Calculated properties

| Compound | Case | Functional | Remark | Result |
|---|---|---|---|---|
| flat (110) face of RhAl in the CsCl structure, with no adatoms or overlayer | primitive surface unit cell | r2SCAN + Boltzmann transport | this method missed its lab check on pure metals | non-specularity 1 − p of electron scattering (0 if specular) 0.102; excess resistivity × film thickness per surface, thick-film limit, mean over current directions 2.88 μΩ cm nm; resistivity increase due to surface scattering times film thickness, per surface, for thick films carrying current along [001] 1.75 μΩ cm nm; resistivity increase due to surface scattering times film thickness, per surface, for thick films carrying current along [1-10] 4.01 μΩ cm nm; surface diffuseness 1 − p of the unrelaxed structure (0 = fully specular) 0.093; thickness-normalized surface resistivity contribution, Δρ·t per surface, thick film, hypothetical perfectly diffuse surface 28.30 μΩ cm nm |
| flat, adsorbate-free fcc Ir(311) surface | primitive surface unit cell | LAK + Boltzmann transport | the same calculation in r2SCAN missed its lab check | non-specularity 1 − p of electron scattering (0 if specular) 0.705; excess resistivity × film thickness per surface, thick-film limit, mean over current directions 5.20 μΩ cm nm; resistivity increase due to surface scattering times film thickness, per surface, for thick films carrying current along [01-1] 3.54 μΩ cm nm; resistivity increase due to surface scattering times film thickness, per surface, for thick films carrying current along [2-3-3] 6.86 μΩ cm nm; surface diffuseness 1 − p of the unrelaxed structure (0 = fully specular) 0.703; thickness-normalized surface resistivity contribution, Δρ·t per surface, thick film, hypothetical perfectly diffuse surface 7.37 μΩ cm nm |
| bcc Mo(100) roughened by a compact island of about half a monolayer of its own atoms | slab supercell with a 159 Å² surface area per side | r2SCAN + Boltzmann transport | this method missed its lab check; the bare face reconstructs in this cell | non-specularity 1 − p of electron scattering (0 if specular) 0.820; one surface's contribution to (ρ − ρ_0)d in a thick film 10.49 μΩ cm nm |
| F adsorbed on Al-terminated NiAl(100) (CsCl structure, one adatom per cell) | slab supercell with a 131 Å² surface area per side | LAK + Boltzmann transport | the same calculation in r2SCAN missed its lab check on pure metals | non-specularity 1 − p of electron scattering (0 if specular) 0.072; one surface's contribution to (ρ − ρ_0)d in a thick film 0.81 μΩ cm nm; diffuse scattering cross section per defect 6.7 Å²; Δ(ρd) at 1 defect/nm², relative to the clean surface 0.75 μΩ cm nm |
| Si-terminated fluorite NiSi2(111) with a flat, clean surface | slab cut with (Ni) as the second layer, 0.78 Å beneath the top one, primitive surface mesh | LAK + Boltzmann transport | the same calculation in r2SCAN missed its lab check on pure metals | non-specularity 1 − p of electron scattering (0 if specular) 0.506; one surface's contribution to (ρ − ρ_0)d in a thick film 15.86 μΩ cm nm; surface diffuseness 1 − p of the unrelaxed structure (0 = fully specular) 0.508; thickness-normalized surface resistivity contribution, Δρ·t per surface, thick film, hypothetical perfectly diffuse surface 31.33 μΩ cm nm |
| flat, uncovered (101) face of NiSi in the MnP structure, ending in a layer of Si atoms | cut with its top layer 0.63 Å above the next (Si) layer, termination variant 1, primitive surface cell | r2SCAN + Boltzmann transport | this method missed its lab check on pure metals | non-specularity 1 − p of electron scattering (0 if specular) 0.431; excess resistivity × film thickness per surface, thick-film limit, mean over current directions 11.59 μΩ cm nm; resistivity increase due to surface scattering times film thickness, per surface, for thick films carrying current along [010] 8.82 μΩ cm nm; resistivity increase due to surface scattering times film thickness, per surface, for thick films carrying current along [10-1] 14.34 μΩ cm nm; surface diffuseness 1 − p of the unrelaxed structure (0 = fully specular) 0.424; thickness-normalized surface resistivity contribution, Δρ·t per surface, thick film, hypothetical perfectly diffuse surface 26.90 μΩ cm nm |
| Si-terminated fluorite CoSi2(111) with an ordered adlayer of one O atom per primitive surface cell | slab cut with (Co) as the second layer, 0.77 Å beneath the top one, primitive surface mesh | LAK + Boltzmann transport | the same calculation in r2SCAN missed its lab check on pure metals; the layer's order was imposed; the layer has no moiré or disorder to scatter from | non-specularity 1 − p of electron scattering (0 if specular) 0.286; one surface's contribution to (ρ − ρ_0)d in a thick film 5.46 μΩ cm nm |
| Os2Al3-type Ru2Al3(110) with one F adatom per surface cell | slab supercell with a 155 Å² surface area per side | LAK + Boltzmann transport | the same calculation in r2SCAN missed its lab check on pure metals | non-specularity 1 − p of electron scattering (0 if specular) 0.553; excess resistivity × film thickness per surface, thick-film limit, mean over current directions 28.36 μΩ cm nm; resistivity increase due to surface scattering times film thickness, per surface, for thick films carrying current along [1-10] 19.37 μΩ cm nm; resistivity increase due to surface scattering times film thickness, per surface, for thick films carrying current along [001] 37.37 μΩ cm nm; diffuse scattering cross section per defect 22.7 Å²; Δ(ρd) at 1 defect/nm², relative to the clean surface 11.62 μΩ cm nm |
| D022 Al3Hf(112) with one adsorbed Cl atom per cell | slab supercell with a 116 Å² surface area per side | PBEsol + Boltzmann transport | the same calculation in r2SCAN missed its lab check on pure metals | non-specularity 1 − p of electron scattering (0 if specular) 0.850; excess resistivity × film thickness per surface, thick-film limit, mean over current directions 22.48 μΩ cm nm; resistivity increase due to surface scattering times film thickness, per surface, for thick films carrying current along [11-1] 27.58 μΩ cm nm; resistivity increase due to surface scattering times film thickness, per surface, for thick films carrying current along [1-10] 17.38 μΩ cm nm; diffuse scattering cross section per defect 16.0 Å²; Δ(ρd) at 1 defect/nm², relative to the clean surface 4.22 μΩ cm nm |
| face-centered cubic Al(111) with randomly deposited, annealed N at an areal density of 8.1 atoms/nm² | arithmetic mean, n = 2 samples, simulation cell 111 Å² in area | r2SCAN + Boltzmann transport | this method missed its lab check | non-specularity 1 − p of electron scattering (0 if specular) 0.847; one surface's contribution to (ρ − ρ_0)d in a thick film 8.02 μΩ cm nm |
| C54 TiSi2(001) with one adsorbed Cl atom per cell | 157 Å² surface cell, with a the shortest axis and c the longest | LAK + Boltzmann transport | the same calculation in r2SCAN missed its lab check on pure metals; the bare face reconstructs in this cell | non-specularity 1 − p of electron scattering (0 if specular) 0.479; excess resistivity × film thickness per surface, thick-film limit, mean over current directions 7.84 μΩ cm nm; resistivity increase due to surface scattering times film thickness, per surface, for thick films carrying current along [100] 7.76 μΩ cm nm; resistivity increase due to surface scattering times film thickness, per surface, for thick films carrying current along [010] 7.93 μΩ cm nm; diffuse scattering cross section per defect 33.3 Å²; Δ(ρd) at 1 defect/nm², relative to the clean surface 5.44 μΩ cm nm |
| fcc Rh(111) with one adsorbed Rh atom per cell | slab supercell with a 100 Å² surface area per side | PBEsol + Boltzmann transport | the same calculation in r2SCAN missed its lab check | non-specularity 1 − p of electron scattering (0 if specular) 0.804; one surface's contribution to (ρ − ρ_0)d in a thick film 4.20 μΩ cm nm; diffuse scattering cross section per defect 18.2 Å²; Δ(ρd) at 1 defect/nm², relative to the clean surface 0.95 μΩ cm nm |
| bcc Mo(110) capped with a thin melt-quenched SiO2 layer | layer with 40 atoms nm⁻², mean of 2 structures, cell cross-section 112 Å² | r2SCAN + Boltzmann transport | this method missed its lab check; a learned potential made the layer | non-specularity 1 − p of electron scattering (0 if specular) 0.717; excess resistivity × film thickness per surface, thick-film limit, mean over current directions 7.55 μΩ cm nm; resistivity increase due to surface scattering times film thickness, per surface, for thick films carrying current along [001] 8.94 μΩ cm nm; resistivity increase due to surface scattering times film thickness, per surface, for thick films carrying current along [1-10] 6.16 μΩ cm nm |
| Mo-terminated A15 Mo3Si(111) with a flat, clean surface | primitive surface unit cell | LAK + Boltzmann transport | the same calculation in r2SCAN missed its lab check on pure metals | non-specularity 1 − p of electron scattering (0 if specular) 1.105; one surface's contribution to (ρ − ρ_0)d in a thick film 18.26 μΩ cm nm; surface diffuseness 1 − p of the unrelaxed structure (0 = fully specular) 1.135; thickness-normalized surface resistivity contribution, Δρ·t per surface, thick film, hypothetical perfectly diffuse surface 16.52 μΩ cm nm |
| fcc Cu(111) under a monolayer of hexagonal BN | slab supercell with a 89 Å² surface area per side | LAK + Boltzmann transport | the same calculation in r2SCAN missed its lab check; the layer has no moiré or disorder to scatter from | non-specularity 1 − p of electron scattering (0 if specular) 0.203; one surface's contribution to (ρ − ρ_0)d in a thick film 2.38 μΩ cm nm |
| F-covered bcc W(110) (7.9 F/nm², random deposition followed by annealing) | arithmetic mean, n = 2 samples, simulation cell 114 Å² in area | PBEsol + spin-orbit coupling + Boltzmann transport | the same calculation in r2SCAN missed its lab check | non-specularity 1 − p of electron scattering (0 if specular) 0.530; excess resistivity × film thickness per surface, thick-film limit, mean over current directions 8.36 μΩ cm nm; resistivity increase due to surface scattering times film thickness, per surface, for thick films carrying current along [001] 8.71 μΩ cm nm; resistivity increase due to surface scattering times film thickness, per surface, for thick films carrying current along [1-10] 8.01 μΩ cm nm |
| L12 Al3Li(111) under a thin melt-quenched Al2O3 layer | layer with 50 atoms nm⁻², mean of 2 structures, cell cross-section 111 Å² | PBEsol + Boltzmann transport | the same calculation in r2SCAN missed its lab check on pure metals; a learned potential made the layer | non-specularity 1 − p of electron scattering (0 if specular) 0.895; one surface's contribution to (ρ − ρ_0)d in a thick film 12.66 μΩ cm nm |
| hcp Ru(10-10) with a flat, clean surface | cut with its top layer 0.78 Å above the next, primitive surface cell | r2SCAN + Boltzmann transport | this method missed its lab check | non-specularity 1 − p of electron scattering (0 if specular) 0.440; excess resistivity × film thickness per surface, thick-film limit, mean over current directions 2.98 μΩ cm nm; resistivity increase due to surface scattering times film thickness, per surface, for thick films carrying current along [1-210] 3.23 μΩ cm nm; resistivity increase due to surface scattering times film thickness, per surface, for thick films carrying current along [0001] 2.73 μΩ cm nm; surface diffuseness 1 − p of the unrelaxed structure (0 = fully specular) 0.380; thickness-normalized surface resistivity contribution, Δρ·t per surface, thick film, hypothetical perfectly diffuse surface 6.76 μΩ cm nm |
| bcc W(110) capped with a thin melt-quenched SiOCH layer | layer with 51 atoms nm⁻², mean of 2 structures, cell cross-section 114 Å² | PBEsol + spin-orbit coupling + Boltzmann transport | the same calculation in r2SCAN missed its lab check; a learned potential made the layer | non-specularity 1 − p of electron scattering (0 if specular) 0.680; excess resistivity × film thickness per surface, thick-film limit, mean over current directions 10.72 μΩ cm nm; resistivity increase due to surface scattering times film thickness, per surface, for thick films carrying current along [001] 12.47 μΩ cm nm; resistivity increase due to surface scattering times film thickness, per surface, for thick films carrying current along [1-10] 8.98 μΩ cm nm |
| face-centered cubic Cu(100) with randomly deposited, annealed Al at an areal density of 7.8 atoms/nm² | arithmetic mean, n = 2 samples, simulation cell 102 Å² in area | LAK + Boltzmann transport | the same calculation in r2SCAN missed its lab check; the added atoms have clustered | non-specularity 1 − p of electron scattering (0 if specular) 0.770; one surface's contribution to (ρ − ρ_0)d in a thick film 8.78 μΩ cm nm |
| Al-terminated L12 Al3Sc(100) with one adsorbed C atom per cell | slab supercell with a 134 Å² surface area per side | PBEsol + Boltzmann transport | the same calculation in r2SCAN missed its lab check on pure metals | non-specularity 1 − p of electron scattering (0 if specular) 0.552; one surface's contribution to (ρ − ρ_0)d in a thick film 14.69 μΩ cm nm; diffuse scattering cross section per defect 71.2 Å²; Δ(ρd) at 1 defect/nm², relative to the clean surface 18.96 μΩ cm nm |
| melt-quenched Al2O3 thin film on Os2Al3-type Ru2Al3(110) | layer with 51 atoms nm⁻², mean of 2 structures, cell cross-section 155 Å² | LAK + Boltzmann transport | the same calculation in r2SCAN missed its lab check on pure metals; a learned potential made the layer | non-specularity 1 − p of electron scattering (0 if specular) 0.851; excess resistivity × film thickness per surface, thick-film limit, mean over current directions 43.67 μΩ cm nm; resistivity increase due to surface scattering times film thickness, per surface, for thick films carrying current along [1-10] 29.24 μΩ cm nm; resistivity increase due to surface scattering times film thickness, per surface, for thick films carrying current along [001] 58.13 μΩ cm nm |
| Al-terminated C2/m-CuAl(001) surface, atomically flat and clean | cut with its top layer 0.22 Å above the next (Al) layer, termination variant 1, 146 Å² surface cell, cell with β = 125° | PBEsol + Boltzmann transport | the same calculation in r2SCAN missed its lab check on pure metals; the bare face reconstructs in this cell | non-specularity 1 − p of electron scattering (0 if specular) 0.559; excess resistivity × film thickness per surface, thick-film limit, mean over current directions 12.96 μΩ cm nm; resistivity increase due to surface scattering times film thickness, per surface, for thick films carrying current along [010] 9.19 μΩ cm nm; resistivity increase due to surface scattering times film thickness, per surface, for thick films carrying current along [100] 16.70 μΩ cm nm; surface diffuseness 1 − p of the unrelaxed structure (0 = fully specular) 0.454; thickness-normalized surface resistivity contribution, Δρ·t per surface, thick film, hypothetical perfectly diffuse surface 23.19 μΩ cm nm |
| Al-terminated D022 Al3Nb(101) with a flat, clean surface | cut with its top layer 0.88 Å above the next (Al) layer, termination variant 1, primitive surface cell | LAK + Boltzmann transport | the same calculation in r2SCAN missed its lab check on pure metals | non-specularity 1 − p of electron scattering (0 if specular) 0.466; excess resistivity × film thickness per surface, thick-film limit, mean over current directions 73.27 μΩ cm nm; resistivity increase due to surface scattering times film thickness, per surface, for thick films carrying current along [010] 39.81 μΩ cm nm; resistivity increase due to surface scattering times film thickness, per surface, for thick films carrying current along [10-1] 106.54 μΩ cm nm; surface diffuseness 1 − p of the unrelaxed structure (0 = fully specular) 0.471; thickness-normalized surface resistivity contribution, Δρ·t per surface, thick film, hypothetical perfectly diffuse surface 157.07 μΩ cm nm |